DFT results

We ran PBEsol on the Cl_i defect in 3C-CSi (F-43m) (defect charge of +1) (remark: from a small supercell, whose images affect the defect strongly) and found that its distance from Cl to Si (the 2nd to 3rd nearest Si) is 2.39 Å and its stretching force constant between Cl and Si (the 2nd to 3rd nearest Si) is 5.5 eV/Å².